Computed values

* Mo3WS8, sheet: HSE06 conduction band minimum below the vacuum level 3.94 eV
* GaBAl₂As₂Sb₂ in Cm, (0 1 0) surface, 8.0 Å film: PBEsol conduction band minimum below the vacuum level 4.34 eV
* zincblende BP, (1 1 0) surface, 11.2 Å film: PBE+D3(BJ) conduction band minimum below the vacuum level 5.33 eV
* Bi₂NbVO₈ in I-4m2, (1 0 0) surface, 11.1 Å film: PBEsol conduction band minimum below the vacuum level 4.77 eV